Relaxed structures from a DFT study of an Al vacancy near the interface of SiO2 on the polar faces of Al0.25Ga0.75N

They can include metastable forms and reference structures, such as a clean host or a free molecule. Learned potentials proposed many of the starting structures, and made any amorphous part.

A periodic cell (Al19Ga59H6N75O73Si33, charge +1, net moment 2 μB), relaxed in r2SCAN:
265
Lattice="11.4786 0 0 -0.4415 11.4701 0 0.8757 -0.6175 24.9292" pbc="T T T"
N 2.286 8.848 0.44
N 8.5 7.186 0.495
N 6.456 4.661 0.57
N 3.041 5.633 0.597
N 5.507 8.266 0.553
N 4.622 11.083 0.56
N 9.404 4.16 0.653
N 0.14 6.448 0.687
N 1.02 3.379 0.845
N 10.754 9.57 0.842
N 7.813 10.348 0.833
N 1.878 0.417 0.856
N 10.378 1.133 0.916
N 7.237 1.877 0.854
N 4.134 2.699 0.927
Ga 10.296 7.724 1.241
Ga 4.049 9.346 1.225
Ga 6.797 0.068 1.345
Ga 3.736 0.854 1.3
Ga 11.153 4.697 1.33
Ga 8.067 5.434 1.266
Ga 1.887 7.064 1.266
Ga 7.278 8.549 1.319
Al 1.043 10.076 1.286
Ga 9.02 2.393 1.39
Ga 2.775 3.931 1.44
Al 9.498 10.868 1.445
Al 0.588 1.648 1.46
Ga 5.904 3.117 1.499
N 8.036 5.455 3.231
N 1.967 7.02 3.24
N 10.272 7.729 3.213
N 4.103 9.239 3.21
N 1.104 9.989 3.198
N 6.776 0.088 3.293
N 3.727 0.865 3.272
N 0.627 1.645 3.319
N 8.977 2.41 3.335
N 11.171 4.695 3.274
N 7.168 8.495 3.252
N 9.45 10.802 3.312
N 5.911 3.204 3.398
N 2.805 3.996 3.356
N 5.007 6.227 3.562
Ga 1.952 0.334 3.885
Ga 10.327 1.13 3.939
Ga 9.4 4.208 3.927
Al 6.358 4.944 3.945
Al 3.208 5.741 3.929
Ga 0.153 6.486 3.881
Ga 8.516 7.229 3.906
Al 5.438 8.048 3.883
Al 2.381 8.767 3.888
Ga 10.785 9.509 3.875
Ga 7.671 10.289 3.928
Ga 4.573 11.04 3.924
Ga 7.219 1.87 3.968
Ga 4.123 2.658 3.957
Ga 1.022 3.433 3.953
N 1.942 0.347 5.825
N 6.336 4.971 5.833
N 3.223 5.76 5.825
N 0.188 6.458 5.848
N 5.42 8.045 5.791
N 2.407 8.745 5.808
N 10.779 9.52 5.816
N 10.322 1.12 5.867
N 7.195 1.842 5.899
N 4.117 2.656 5.887
N 0.996 3.45 5.878
N 9.446 4.221 5.869
N 8.527 7.252 5.851
N 7.628 10.316 5.877
N 4.601 11.016 5.883
Al 1.923 6.996 6.438
Al 6.769 0.093 6.495
Ga 3.7 0.847 6.493
Ga 0.619 1.627 6.486
Ga 8.984 2.404 6.468
Ga 5.901 3.183 6.507
Ga 2.78 3.958 6.474
Al 11.187 4.704 6.464
Ga 8.092 5.471 6.535
Ga 5.013 6.253 6.511
Ga 10.308 7.752 6.473
Ga 7.186 8.516 6.516
Al 4.138 9.267 6.468
Ga 1.06 10.04 6.47
Ga 9.438 10.789 6.463
N 11.188 4.676 8.344
N 1.932 6.97 8.33
N 6.765 0.113 8.386
N 3.678 0.893 8.44
N 0.656 1.583 8.424
N 8.982 2.391 8.382
N 2.815 3.925 8.401
N 10.284 7.778 8.415
N 4.181 9.24 8.375
N 1.074 10.102 8.43
N 9.446 10.773 8.393
N 5.87 3.231 8.452
N 8.042 5.45 8.479
N 5.064 6.252 8.501
N 7.14 8.488 8.472
Ga 2.384 8.765 8.939
Ga 10.315 1.108 8.99
Ga 7.215 1.913 9.041
Al 4.121 2.681 8.959
Ga 9.424 4.17 9.035
Ga 3.276 5.693 9.047
Ga 0.124 6.47 8.961
Ga 7.666 10.291 9.019
Ga 4.566 11.051 9.046
Al 1.964 0.376 9.067
Ga 1.035 3.397 9.053
Al 6.325 4.957 9.147
Ga 8.523 7.248 9.121
Ga 10.786 9.545 9.096
Al 5.426 8.015 9.164
N 4.092 2.735 10.791
N 10.308 1.124 10.89
N 9.44 4.108 10.942
N 0.16 6.495 10.881
N 2.366 8.691 10.87
N 7.702 10.296 10.932
N 2.001 0.397 11.013
N 7.261 1.921 10.987
N 0.998 3.314 10.993
N 3.208 5.728 11.028
N 4.539 11.03 11.029
N 6.322 4.937 11.103
N 8.543 7.249 11.057
N 10.836 9.585 11.091
Al 1.88 6.959 11.217
N 5.349 8.084 11.152
Ga 6.801 0.117 11.537
Ga 3.815 1.011 11.538
Ga 11.204 4.677 11.538
Al 0.558 1.544 11.577
Al 9.028 2.373 11.573
Ga 5.825 3.088 11.593
Ga 1.188 10.06 11.603
Ga 9.441 10.837 11.563
Ga 2.754 3.897 11.668
Ga 8.167 5.412 11.676
Ga 7.224 8.544 11.699
Al 3.95 9.342 11.672
Ga 4.981 6.219 11.812
Ga 10.337 7.747 11.761
O 5.069 1.964 13.037
O 2.669 9.765 13.116
O 11.72 0.95 13.191
H 2.802 3.788 13.186
O 6.952 -0.063 13.306
O 9.316 2.13 13.263
O 11.4 5.141 13.275
H 10.542 7.86 13.275
O 8.703 5.259 13.388
O 7.533 8.912 13.466
O 4.994 6.026 13.635
O 9.097 11.033 13.743
Si 10.304 1.079 13.974
Si 7.51 10.406 14.052
Si 10.092 5.234 14.202
O 3.273 7.694 14.595
Si 5.205 2.265 14.65
Si 3.007 9.278 14.684
O 6.385 3.405 14.766
O 4.405 10.035 14.903
Si 4.139 6.358 14.963
O 3.731 2.715 15.144
O 10.154 3.992 15.229
O 10.106 6.546 15.19
O 2.996 5.232 15.25
O 10.63 1.45 15.51
O 5.609 1.01 15.571
O 6.93 10.473 15.573
O 1.153 3.235 15.686
Si 2.688 3.746 15.822
O 1.897 9.539 15.829
O 7.756 5.583 15.898
Si 5.38 10.909 15.855
Si 11.068 2.949 16.022
Si 7.121 4.069 16.064
O 5.04 6.596 16.333
Si 8.95 6.662 16.297
O 8.635 8.259 16.525
O 8.128 3.001 16.745
O 10.923 9.647 16.65
O 5.915 4.274 17.135
Si 0.969 9.382 17.166
O 4.885 10.55 17.344
O 2.976 3.772 17.392
Si 9.474 9.384 17.354
O 10.62 3.06 17.587
O 8.618 10.738 17.636
Si 5.583 5.771 17.659
O 9.464 6.176 17.758
O 1.076 7.921 17.911
Si 9.062 2.961 18.081
O 1.437 10.518 18.248
O 6.912 6.279 18.496
Si 3.129 4.607 18.742
O 4.38 5.641 18.723
Si 5.37 -0.468 18.893
O 8.877 1.583 18.886
Si 8.42 5.772 18.93
O 9.878 8.899 18.855
Si 8.47 0.033 18.962
O 1.822 5.531 18.978
O 4.477 0.879 19.098
O 8.565 4.159 19.073
O 6.894 -0.075 19.168
Si 1.379 7.056 19.273
Si 1.681 -0.38 19.765
O 3.395 3.433 19.811
O 4.449 9.715 19.782
O 2.084 1.176 19.95
Si 3.569 1.847 20.049
O 2.594 7.808 20.032
Si 9.949 9.832 20.189
O 11.191 10.855 20.2
O 8.895 6.478 20.307
O 11.574 6.879 20.272
O 8.652 10.774 20.275
Si 3.269 9.107 20.713
O 2.157 10.276 20.824
Si 10.186 7.117 21.051
O 10.033 8.706 21.33
O 4.316 1.871 21.484
O 5.761 -0.305 22.049
O 3.649 8.655 22.247
Si 5.232 1.119 22.546
O 10.134 6.458 22.577
O 6.181 8.629 23.062
O 5.393 4.172 23.192
O 1.553 7.315 23.236
O 6.456 1.885 23.292
O 8.823 4.078 23.255
O 11.525 4.244 23.262
O 2.775 4.722 23.304
O 10.205 1.894 23.374
O 7.431 6.229 23.412
O 1.564 0.899 23.486
Si 2.682 8.398 23.538
Ga 6.026 10.369 23.493
O 8.208 -0.574 23.553
Ga 7.073 3.631 23.572
O 4.731 6.599 23.57
O 8.738 8.329 23.575
O 10.357 10.344 23.59
O 4.144 0.638 23.726
Ga 1.178 5.582 23.661
Si 8.984 6.75 23.679
O 1.984 9.872 23.66
Si 10.23 3.446 23.753
Si 4.25 5.065 23.784
Si 6.196 7.238 23.775
Ga 11.303 0.583 23.861
Si 2.72 -0.05 24.022
Si 8.887 9.863 23.985
H 1.93 2.742 24.749
H 8.073 1.232 24.757
H 5.095 2.128 24.842
H 11.571 9.047 24.75

A periodic cell (Al19Ga59H6N75O73Si33, charge -1), relaxed in r2SCAN:
265
Lattice="11.4786 0 0 -0.4415 11.4701 0 0.8757 -0.6175 24.9292" pbc="T T T"
N 8.512 7.188 0.501
N 2.296 8.838 0.459
N 6.386 4.723 0.596
N 3.1 5.62 0.64
N 5.515 8.201 0.616
N 4.611 11.075 0.572
N 9.396 4.168 0.667
N 0.161 6.446 0.711
N 7.818 10.35 0.849
N 1.875 0.41 0.873
N 10.374 1.138 0.938
N 7.222 1.883 0.872
N 1.015 3.375 0.867
N 10.761 9.572 0.857
N 4.125 2.685 0.955
Ga 10.298 7.715 1.238
Ga 4.106 9.293 1.228
Ga 6.786 0.065 1.337
Ga 3.746 0.845 1.308
Ga 11.15 4.7 1.336
Ga 8.002 5.436 1.251
Ga 1.954 7.019 1.274
Ga 7.223 8.53 1.32
Al 1.059 10.059 1.298
Ga 9.003 2.404 1.393
Ga 2.792 3.964 1.447
Al 0.591 1.649 1.474
Ga 5.892 3.175 1.495
Al 9.495 10.865 1.455
N 8.026 5.456 3.237
N 10.273 7.727 3.222
N 4.101 9.241 3.234
N 1.102 9.986 3.216
N 6.772 0.09 3.3
N 3.724 0.861 3.29
N 0.624 1.643 3.336
N 8.971 2.412 3.346
N 11.163 4.693 3.289
N 1.964 7.017 3.264
N 7.169 8.502 3.272
N 9.449 10.803 3.327
N 5.904 3.211 3.41
N 2.796 3.994 3.378
N 4.993 6.231 3.538
Al 5.42 7.983 3.849
Ga 1.952 0.331 3.882
Ga 10.319 1.134 3.933
Ga 4.12 2.665 3.946
Ga 1.025 3.441 3.949
Ga 9.38 4.22 3.916
Al 6.3 4.994 3.914
Al 3.268 5.754 3.908
Ga 0.164 6.486 3.87
Ga 8.504 7.228 3.889
Al 2.388 8.757 3.885
Ga 10.782 9.504 3.869
Ga 7.659 10.28 3.918
Ga 4.571 11.024 3.916
Ga 7.202 1.88 3.955
N 1.937 0.346 5.833
N 6.341 4.962 5.837
N 3.202 5.753 5.842
N 5.422 8.06 5.802
N 2.402 8.743 5.823
N 10.774 9.518 5.823
N 10.316 1.12 5.873
N 7.19 1.842 5.902
N 4.112 2.655 5.894
N 0.987 3.446 5.887
N 9.441 4.22 5.873
N 0.179 6.457 5.858
N 8.521 7.251 5.854
N 7.625 10.32 5.884
N 4.596 11.02 5.893
Ga 5.007 6.255 6.445
Al 1.918 6.987 6.429
Ga 9.43 10.788 6.448
Al 6.764 0.094 6.481
Ga 3.7 0.849 6.478
Ga 0.614 1.628 6.471
Ga 8.976 2.407 6.452
Ga 5.898 3.19 6.488
Ga 2.775 3.962 6.458
Al 11.179 4.702 6.452
Ga 8.081 5.468 6.518
Ga 10.299 7.746 6.455
Ga 7.175 8.515 6.496
Al 4.142 9.266 6.453
Ga 1.057 10.035 6.454
N 11.182 4.672 8.343
N 1.924 6.969 8.34
N 6.761 0.113 8.386
N 3.671 0.891 8.443
N 0.649 1.583 8.422
N 8.976 2.391 8.379
N 2.808 3.919 8.402
N 10.276 7.776 8.412
N 4.176 9.241 8.376
N 1.065 10.101 8.428
N 9.439 10.774 8.392
N 5.865 3.228 8.453
N 8.039 5.45 8.48
N 5.062 6.252 8.49
N 7.137 8.487 8.473
Al 4.117 2.68 8.943
Ga 0.113 6.468 8.942
Ga 2.381 8.768 8.916
Al 1.955 0.375 9.045
Ga 10.309 1.11 8.972
Ga 7.207 1.915 9.024
Ga 1.032 3.397 9.037
Ga 9.415 4.171 9.021
Ga 3.282 5.69 9.018
Ga 7.657 10.287 9.001
Ga 4.562 11.048 9.027
Al 6.317 4.959 9.124
Ga 8.515 7.246 9.106
Al 5.422 8.008 9.141
Ga 10.777 9.541 9.069
N 4.086 2.729 10.785
N 10.302 1.125 10.882
N 9.435 4.106 10.937
N 0.152 6.492 10.872
N 2.362 8.693 10.858
N 7.692 10.295 10.925
N 1.988 0.392 11.002
N 7.257 1.918 10.98
N 0.994 3.312 10.988
N 3.207 5.724 11.019
N 4.534 11.026 11.024
N 6.317 4.935 11.097
N 8.538 7.247 11.054
N 5.344 8.082 11.149
N 10.826 9.58 11.077
Al 1.878 6.956 11.167
Ga 6.794 0.118 11.526
Ga 3.801 1.001 11.499
Ga 11.2 4.676 11.521
Ga 9.434 10.834 11.523
Al 0.551 1.545 11.563
Al 9.021 2.372 11.561
Ga 5.822 3.086 11.577
Ga 1.175 10.053 11.564
Ga 2.75 3.897 11.655
Ga 8.161 5.41 11.662
Ga 10.332 7.743 11.745
Ga 7.218 8.543 11.687
Al 3.945 9.337 11.659
Ga 4.976 6.217 11.796
O 5.081 1.98 13.039
O 2.689 9.746 13.116
O 11.717 0.963 13.185
H 2.799 3.789 13.175
O 6.95 -0.06 13.3
O 9.308 2.132 13.256
O 11.391 5.133 13.266
H 10.54 7.859 13.26
O 8.694 5.259 13.383
O 7.527 8.916 13.46
O 4.995 6.029 13.629
O 9.093 11.037 13.753
Si 10.298 1.082 13.963
Si 7.509 10.411 14.044
Si 10.085 5.235 14.19
Si 5.213 2.268 14.646
O 3.286 7.692 14.625
Si 3.016 9.275 14.683
O 6.39 3.41 14.777
O 4.405 10.04 14.921
Si 4.151 6.353 14.963
O 3.739 2.712 15.15
O 10.156 3.999 15.228
O 3.005 5.228 15.249
O 10.104 6.547 15.18
O 10.63 1.457 15.5
O 5.617 1.015 15.574
O 6.933 10.476 15.569
O 1.158 3.236 15.684
Si 2.695 3.745 15.823
O 1.894 9.537 15.821
O 7.761 5.582 15.9
Si 5.386 10.913 15.865
Si 11.072 2.952 16.014
Si 7.13 4.067 16.073
O 5.056 6.579 16.333
Si 8.956 6.662 16.295
O 8.641 8.26 16.523
O 10.927 9.648 16.65
O 8.141 2.998 16.745
O 5.931 4.266 17.152
Si 0.976 9.379 17.167
O 2.98 3.776 17.392
Si 9.478 9.387 17.356
O 4.904 10.553 17.356
O 10.63 3.059 17.582
O 8.62 10.741 17.633
Si 5.594 5.764 17.668
O 9.474 6.174 17.751
O 1.076 7.918 17.909
Si 9.074 2.961 18.084
O 1.451 10.52 18.237
O 6.925 6.28 18.493
O 4.388 5.637 18.724
Si 3.136 4.601 18.752
O 8.889 1.582 18.882
Si 8.436 5.779 18.935
O 9.879 8.901 18.851
Si 4.937 10.999 18.912
Si 8.48 0.031 18.969
O 1.829 5.529 18.972
O 4.489 0.878 19.098
O 8.58 4.163 19.068
O 6.906 -0.075 19.174
Si 1.384 7.054 19.28
Si 1.697 -0.384 19.762
O 3.408 3.422 19.808
O 4.454 9.712 19.79
O 2.103 1.17 19.947
O 2.607 7.808 20.012
Si 3.59 1.839 20.072
Si 9.964 9.83 20.192
O 11.198 10.863 20.168
O 8.912 6.494 20.295
O 11.577 6.871 20.267
O 8.666 10.772 20.274
Si 3.278 9.094 20.733
O 2.157 10.261 20.814
Si 10.198 7.113 21.075
O 10.071 8.709 21.325
O 4.339 1.857 21.491
O 5.764 -0.303 22.079
O 3.643 8.632 22.248
Si 5.254 1.126 22.586
O 10.124 6.455 22.577
O 6.18 8.59 23.014
O 5.37 4.18 23.173
O 2.796 4.763 23.239
O 6.465 1.91 23.313
O 8.819 4.082 23.253
O 11.522 4.265 23.284
O 1.542 7.326 23.257
O 10.225 1.911 23.374
O 7.435 6.248 23.42
O 1.564 0.877 23.491
Ga 6.021 10.303 23.502
Ga 7.048 3.697 23.643
O 4.729 6.611 23.619
O 8.775 8.34 23.566
Si 2.704 8.374 23.573
O 10.348 10.365 23.593
O 7.753 10.884 23.565
O 4.136 0.655 23.738
Ga 1.222 5.571 23.69
Si 8.976 6.755 23.696
O 2.024 9.866 23.665
Si 10.223 3.464 23.767
Si 4.248 5.069 23.841
Ga 11.301 0.595 23.891
Si 6.2 7.258 23.867
Si 2.727 -0.056 24.043
Si 8.884 9.865 24.009
H 8.046 1.257 24.776
H 1.935 2.746 24.772
H 11.58 9.047 24.765
H 5.083 2.129 24.871

A periodic cell (Al19Ga59H6N75O73Si33, charge +2, net moment 1 μB), relaxed in r2SCAN:
265
Lattice="11.4786 0 0 -0.4415 11.4701 0 0.8757 -0.6175 24.9292" pbc="T T T"
N 2.288 8.847 0.446
N 8.502 7.184 0.495
N 6.455 4.665 0.578
N 3.052 5.638 0.606
N 5.507 8.263 0.55
N 4.624 11.082 0.562
N 9.406 4.16 0.662
N 0.143 6.448 0.696
N 10.755 9.569 0.849
N 7.814 10.346 0.838
N 1.88 0.417 0.863
N 10.38 1.133 0.924
N 7.238 1.878 0.86
N 4.135 2.699 0.934
N 1.022 3.38 0.854
Ga 10.297 7.723 1.241
Ga 4.051 9.344 1.222
Ga 6.799 0.068 1.342
Ga 3.739 0.853 1.298
Ga 11.155 4.697 1.335
Ga 8.069 5.435 1.266
Ga 1.89 7.064 1.268
Ga 7.279 8.547 1.315
Al 1.045 10.076 1.287
Ga 9.022 2.393 1.392
Ga 2.777 3.933 1.443
Al 9.499 10.868 1.447
Al 0.59 1.648 1.463
Ga 5.904 3.118 1.501
N 8.038 5.455 3.238
N 1.969 7.019 3.249
N 10.274 7.729 3.219
N 4.105 9.237 3.214
N 1.105 9.989 3.204
N 6.778 0.087 3.297
N 3.729 0.865 3.278
N 0.629 1.645 3.327
N 8.979 2.41 3.344
N 11.173 4.695 3.284
N 7.169 8.494 3.254
N 9.452 10.802 3.319
N 5.912 3.203 3.405
N 2.806 3.995 3.363
N 5.008 6.225 3.574
Ga 1.954 0.333 3.883
Ga 10.328 1.13 3.939
Ga 9.402 4.208 3.927
Al 6.36 4.942 3.946
Al 3.208 5.74 3.931
Ga 0.156 6.487 3.88
Ga 8.517 7.229 3.904
Al 5.44 8.049 3.882
Al 2.383 8.766 3.889
Ga 10.788 9.509 3.874
Ga 7.672 10.288 3.924
Ga 4.575 11.038 3.92
Ga 7.221 1.869 3.967
Ga 4.125 2.656 3.956
Ga 1.023 3.433 3.954
N 1.944 0.347 5.83
N 6.339 4.97 5.84
N 3.224 5.76 5.833
N 5.423 8.045 5.795
N 2.409 8.745 5.816
N 10.781 9.521 5.823
N 10.322 1.121 5.875
N 7.198 1.842 5.905
N 4.119 2.656 5.893
N 0.998 3.45 5.887
N 9.448 4.222 5.878
N 0.189 6.46 5.857
N 8.529 7.253 5.858
N 7.63 10.316 5.882
N 4.602 11.016 5.887
Al 1.925 6.997 6.438
Al 6.77 0.092 6.491
Ga 3.703 0.846 6.489
Ga 0.621 1.626 6.482
Ga 8.985 2.405 6.466
Ga 5.902 3.181 6.502
Ga 2.784 3.957 6.469
Al 11.189 4.706 6.462
Ga 8.094 5.471 6.529
Ga 5.015 6.254 6.504
Ga 10.31 7.754 6.469
Ga 7.187 8.517 6.511
Al 4.14 9.268 6.465
Ga 1.062 10.041 6.467
Ga 9.439 10.788 6.46
N 1.933 6.972 8.34
N 6.769 0.112 8.391
N 3.68 0.894 8.444
N 0.657 1.583 8.428
N 8.985 2.393 8.392
N 2.816 3.926 8.405
N 11.189 4.679 8.354
N 10.286 7.783 8.424
N 4.184 9.24 8.378
N 1.075 10.104 8.435
N 9.448 10.775 8.4
N 5.872 3.229 8.456
N 8.045 5.452 8.485
N 5.067 6.253 8.504
N 7.143 8.488 8.477
Ga 2.387 8.772 8.938
Ga 10.319 1.108 8.992
Ga 7.215 1.911 9.038
Al 4.124 2.679 8.954
Ga 1.039 3.393 9.04
Ga 9.423 4.174 9.027
Ga 3.28 5.695 9.039
Ga 0.129 6.475 8.956
Ga 7.67 10.292 9.019
Ga 4.567 11.051 9.043
Al 1.968 0.377 9.068
Al 6.323 4.955 9.137
Ga 8.525 7.252 9.113
Ga 10.792 9.551 9.097
Al 5.426 8.015 9.162
N 4.086 2.742 10.794
N 10.305 1.125 10.896
N 0.158 6.505 10.888
N 2.369 8.698 10.871
N 7.705 10.296 10.935
N 2.002 0.404 11.018
N 7.261 1.921 10.989
N 0.99 3.316 10.991
N 9.452 4.105 10.953
N 3.209 5.73 11.031
N 4.539 11.032 11.029
N 6.324 4.935 11.103
N 8.542 7.253 11.061
N 10.841 9.595 11.107
Al 1.886 6.97 11.213
N 5.349 8.085 11.158
Ga 6.795 0.117 11.538
Ga 3.815 1.012 11.545
Ga 11.218 4.687 11.532
Al 0.557 1.541 11.584
Al 9.02 2.365 11.589
Ga 5.825 3.086 11.595
Ga 2.757 3.905 11.647
Ga 1.199 10.07 11.623
Ga 9.436 10.839 11.584
Ga 8.145 5.43 11.662
Ga 7.213 8.554 11.705
Al 3.949 9.349 11.677
Ga 4.978 6.228 11.817
Ga 10.337 7.757 11.75
O 5.067 1.954 13.026
O 2.657 9.782 13.114
O 11.72 0.947 13.196
H 2.738 3.792 13.178
O 6.958 -0.062 13.304
O 9.324 2.137 13.276
O 11.409 5.131 13.274
H 10.502 7.865 13.278
O 8.733 5.203 13.363
O 7.537 8.915 13.469
O 4.998 6.01 13.633
O 9.096 11.036 13.746
Si 10.308 1.079 13.987
Si 7.506 10.409 14.064
Si 10.12 5.218 14.22
Si 5.202 2.26 14.643
O 3.274 7.693 14.552
O 6.389 3.393 14.749
Si 3.003 9.276 14.679
O 4.405 10.028 14.889
Si 4.13 6.358 14.953
O 3.724 2.728 15.108
O 2.979 5.234 15.226
O 10.089 6.557 15.155
O 10.175 3.996 15.251
O 10.635 1.45 15.52
O 5.59 1.006 15.566
O 6.917 10.476 15.578
O 1.16 3.23 15.704
Si 2.693 3.75 15.821
O 7.758 5.581 15.836
O 1.898 9.525 15.826
Si 5.363 10.904 15.86
Si 11.08 2.938 16.049
Si 7.12 4.066 16.048
O 5.021 6.599 16.325
Si 8.933 6.668 16.28
O 8.634 8.263 16.505
O 10.926 9.637 16.64
O 8.136 3.013 16.732
O 5.916 4.286 17.112
Si 0.97 9.377 17.169
Si 9.477 9.385 17.347
O 4.854 10.544 17.339
O 3.013 3.782 17.38
O 10.617 3.054 17.604
O 8.624 10.741 17.621
Si 5.577 5.777 17.651
O 9.457 6.16 17.725
O 1.076 7.916 17.909
Si 9.052 2.959 18.084
O 1.437 10.517 18.242
O 6.919 6.289 18.459
Si 3.137 4.605 18.744
O 4.391 5.638 18.729
O 9.871 8.892 18.844
O 8.857 1.58 18.876
Si 8.42 5.774 18.916
Si 4.916 10.995 18.893
Si 8.464 0.024 18.951
O 1.826 5.526 18.961
O 6.888 -0.092 19.141
O 4.476 0.877 19.103
O 8.553 4.161 19.066
Si 1.381 7.049 19.271
Si 1.677 -0.386 19.763
O 3.389 3.426 19.807
O 4.442 9.71 19.783
O 2.083 1.168 19.953
O 2.597 7.795 20.031
Si 3.566 1.841 20.056
Si 9.944 9.826 20.181
O 11.182 10.853 20.183
O 8.898 6.484 20.284
O 11.574 6.869 20.265
O 8.644 10.766 20.263
Si 3.263 9.098 20.714
O 2.143 10.261 20.82
Si 10.187 7.113 21.045
O 10.035 8.703 21.322
O 4.312 1.873 21.49
O 5.765 -0.299 22.047
O 3.646 8.654 22.248
Si 5.232 1.121 22.551
O 10.126 6.452 22.566
O 6.183 8.632 23.061
O 5.397 4.177 23.194
O 1.554 7.311 23.241
O 6.454 1.887 23.301
O 8.825 4.082 23.267
O 11.527 4.245 23.27
O 2.778 4.713 23.327
O 10.204 1.894 23.385
O 7.43 6.23 23.408
O 1.566 0.9 23.495
Si 2.682 8.396 23.54
Ga 6.03 10.371 23.489
O 8.211 -0.573 23.56
Ga 7.075 3.632 23.575
O 4.727 6.603 23.569
O 8.743 8.328 23.577
O 10.361 10.343 23.597
O 4.147 0.634 23.732
Ga 1.182 5.58 23.669
Si 8.983 6.746 23.675
O 1.985 9.87 23.669
Si 10.233 3.446 23.76
Si 4.256 5.067 23.79
Si 6.195 7.238 23.77
Ga 11.304 0.583 23.865
Si 2.722 -0.051 24.027
Si 8.89 9.861 23.988
H 8.076 1.235 24.764
H 5.097 2.13 24.848
H 1.932 2.743 24.758
H 11.571 9.048 24.757
